PBEsol gives KZn4(BO3)3 (P2/c) a formation energy from the elements of -2.0 eV per atom.

PBEsol predicts that BiPS4 (Ibca) has a formation energy from the elements of -0.3 eV per atom.

AM05 predicts that half-Heusler TiCoSb (F-43m, cubic) has a formation energy from the elements of -0.7 eV per atom.

PBE predicts that Hf<sub>3</sub>Si<sub>2</sub> (P4/mbm, tetragonal) has a formation energy from the elements of -0.8 eV per atom.

revPBE gives Cs2NaBiCl6 (Fm-3m) a formation energy from the elements of -1.6 eV per atom.

LDA predicts that Fe2P-type Pt<sub>2</sub>Ge has a formation energy from the elements of -0.4 eV per atom.

r²SCAN0 predicts that LaNi (Cmcm, orthorhombic) has a formation energy from the elements of -0.2 eV per atom. In experiments on it, the formation enthalpy is -49.6 kJ/mol, or -0.257 eV/atom (CrB type).

PBE+U predicts that K<sub>2</sub>Mo<sub>3</sub>O<sub>10</sub> (C2/c, monoclinic) has a formation energy from the elements of -2.1 eV per atom.